formula  symmetry  method  result
Y6NiBi2  P-62m, no. 189  r2SCAN+rVV10  stiffness matrix element C11 109 GPa; stiffness matrix element C12 40.6 GPa; stiffness matrix element C13 41.2 GPa; stiffness matrix element C33 97.0 GPa; stiffness matrix element C44 45.3 GPa
SnAs  I4mm, no. 107  r2SCAN+rVV10  stiffness matrix element C11 154 GPa; stiffness matrix element C12 55.2 GPa; stiffness matrix element C13 23.8 GPa; stiffness matrix element C33 77.8 GPa; stiffness matrix element C44 20.6 GPa; stiffness matrix element C66 66.2 GPa